## Mo2W [P-3m1, no. 164], Ta_W, 1/9 substitution
r2SCAN results
substitution energy E_sub: -0.54 eV

## Co2VSi6 [P-3m1, no. 164], In_Si (next to 1 Co, 3 Si and 3 V), 1/24 substitution
MACE-MPA-0 (machine-learned potential) results
substitution energy E_sub: 0.70 eV

## MgGeN2 [R-3m], C substituting for N, 1 in 14
SevenNet-l3i5 (machine-learned potential) results
substitution energy E_sub: 2.44 eV

## ZnMgSe2 [R-3m, no. 166], Al_Zn, 1/7 substitution
SevenNet-l3i5 (machine-learned potential) results
substitution energy E_sub: -0.86 eV

## GeSi5N8 [Pm, no. 6], In_Si (site 5 of 5), 1/15 substitution
LDA results
remark: doubtful: it includes the strain energy of another functional's geometry
substitution energy E_sub: 6.01 eV

## Ga4Te2SeS [P3m1, no. 156], Sn_Ga (site 4 of 4), 1/16 substitution
PBE+rVV10L results
remark: doubtful: it includes the strain energy of another functional's geometry
substitution energy E_sub: 1.04 eV

## Cd5MgSe5Te [Cm, no. 8], Zn_Cd (site 2 of 5), 1/15 substitution
SevenNet-0+D3(BJ) (machine-learned potential) results
substitution energy E_sub: -0.11 eV

## NbTaNaKO6 [Pmmm, no. 47], Sn_Nb, 1/4 substitution
PBE results
remark: doubtful: it includes the strain energy of another functional's geometry
substitution energy E_sub: 6.15 eV

## Fe3Si [Fm-3m, no. 225], Al_Si, 1/8 substitution
PBEsol results
substitution energy E_sub: 0.73 eV

## Mo3NbC2N2 [P3m1, no. 156], B_C (next to 6 Mo), 1/8 substitution
r2SCAN+rVV10 results
substitution energy E_sub: 0.34 eV

## InTi2N [P6_3/mmc, no. 194], Zn_In, 1/8 substitution
PBEsol results
substitution energy E_sub: 0.09 eV

## MoSSe [P-6m2, no. 187], Sb_Se (site 2 of 2), 1/12 substitution
LDA results
remark: doubtful: it includes the strain energy of another functional's geometry
substitution energy E_sub: 1.99 eV